First-principles data

## VTeI in P21/m
MVS results
calculated energy band gap: 0.4 eV

## InSbS in Cm
LDA results
calculated energy band gap: 0.5 eV

## Au2GaSb in I-42d
rMS-RPBEl results
calculated energy band gap: 0.0 eV

## La2NiGaSi2 in Imm2
vdW-DF3-opt1 results
calculated energy band gap: 0.0 eV

## NiRh2S4 in Fd-3m
optB88-vdW results
calculated energy band gap: 0.0 eV

## Ni2Au3CuSn6 in P-31m, (11-20) surface, 3.6 Å film
PBEsol results
calculated energy band gap: 0.0 eV

## AuI in C2/m, nanosheet, 2 layers
HSE06+D3(BJ) results
calculated energy band gap: 2.4 eV

## Cu7Zn2, slab cut parallel to the (10-10) plane, about 12 Å thick
HISS results
calculated energy band gap: 0.0 eV

## MoO2Cl2 in Cc, nanosheet, 2 layers
rVV10 results
calculated energy band gap: 2.0 eV

## TaWMo4Al2 in R-3m, (11-20) facet, 4.4 Å film
r2SCAN results
calculated energy band gap: 0.0 eV

## KNa2Pb2Cl8 in P-1
r2SCAN results
calculated energy band gap: 0.0 eV

## KAg3ZrSe3S in R3m
HSE06 results
calculated energy band gap: 2.1 eV

## CaNbRh2, slab cut parallel to the (110) plane, about 9 Å thick (on the ordered crystal's own axes)
v2-sregTM results
calculated energy band gap: 0.0 eV

## Pb5S3Te2 in R-3m, (010) facet, 8.7 Å film
HSE06 results
calculated energy band gap: 1.7 eV

## SrCa2Zn2, (100) film, about 9 Å thick (on the ordered crystal's own axes), with Ba for the outermost Ca
r2SCAN results
calculated energy band gap: 0.0 eV

## Zr2N in I4_1/amd, (110) facet, 7.9 Å film
r2SCAN+rVV10 results
calculated energy band gap: 0.0 eV

## VPt3Zn2, slab cut parallel to the (110) plane, about 8 Å thick ({110} on the underlying tetragonal axes), with Pd for the outermost Pt
HSEsol results
calculated energy band gap: 0.0 eV

## OsO2BrCl in Fmm2
r2SCAN+D3(BJ) results
calculated energy band gap: 0.0 eV

## Ti6Bi2N in P-3m1, (0001) facet, 19.2 Å film
HISS results
calculated energy band gap: 0.0 eV

## NdTe2 in P4/nmm
optPBE-vdW results
calculated energy band gap: 0.0 eV
measured: band gap = 0.48 eV

## V3SiC in Cmcm, (110) facet, 8.6 Å film
r2SCAN results
calculated energy band gap: 0.0 eV

## CsTl2NbTe4 in I-42m
HSE06 results
calculated energy band gap: 2.3 eV

## Zr2NbSi2 in P4/mbm, (100) facet, 10.3 Å film
HSE06 results
calculated energy band gap: 0.0 eV

## Sc3HfC2S2 in P3m1, (11-20) facet, 5.1 Å film
HSE06 results
calculated energy band gap: 0.0 eV

## BaScAuTe3 in Cmcm, (110) surface, 4.2 Å film
r2SCAN results
remark: doubtful: the cells may differ in a second way, such as a distortion that only some of them made, so their differences needn't come from the stated change
calculated energy band gap: 0.7 eV

## Hf6CN5 in Cmmm, (010) facet, 6.8 Å film
PBEsol results
calculated energy band gap: 0.0 eV

## GaAl2As3 in P6_3mc
HSEsol results
calculated energy band gap: 1.8 eV

## KAuCl2 in C2/m
HISS+SOC results
calculated energy band gap: 5.5 eV

## Sc3TiIr4 in P4/mmm, (110) facet, 6.6 Å film
HSE06 results
calculated energy band gap: 0.0 eV

## Co2Pt2NiAl in P4mm, (110) facet, 7.6 Å film
HSE06 results
calculated energy band gap: 0.0 eV

## Sr3CaIr2Au2In8 in Cm
HSE06 results
calculated energy band gap: 0.0 eV

## InGaSb2 in Pmn2_1, (100) facet, 11.1 Å film
HSE06 results
calculated energy band gap: 1.1 eV
measured: bulk Ga0.5In0.5Sb (alloy, F-43m): band gap = 0.43 eV